Calculated properties

crystal, symmetry, functional, formation enthalpy [eV per atom], lab value
SnZr2HfS8, #12, DFT (PBE), -1.21, -
ZnS, #156, PBE+D3(BJ), -0.53, ZnS (phase not stated): formation enthalpy -200.8 kJ/mol (298 K)
Ga3InP3As, #38, MACE-MPA-0 (machine-learned potential), -0.36, -
PdYGe, #216, DFT-LDA, -0.82, -
ZrTaN, #129, DFT (PBE), -0.73, -
InCoFe2, #123, PET-OMat-S (machine-learned potential), 0.17, -
corundum-type Tl2O3, -, SevenNet-0 (machine-learned potential), -0.68, "Tl2O3 (Mn2O3 type (D5_3), Ia-3): formation enthalpy -394.6 kJ/mol (298 K)"
Li2ScNbRh4, R-3m, PET-OMat-S (machine-learned potential), -0.53, -